First-principles data

## bare Ru(0001) surface, reaction Ti(NMe2)4 → Ti(NMe2)3* + NMe2* (Ti(NMe2)4 = tetrakis(dimethylamido)titanium) at a full inhibitor layer of (dimethylamino)trimethylsilane (bound by SiMe3(NMe2) → SiC5H14N* + ½ H2; 1.9 per nm²), 1.57 nm² cell
r2SCAN+rVV10 results
remark: the inhibitors move aside, over an unknown barrier
reacting Ti-N distance at the transition state: 2.44 Å
reacting Ti-Ru distance at the transition state: 2.55 Å
reacting N-Ru distance at the transition state: 2.20 Å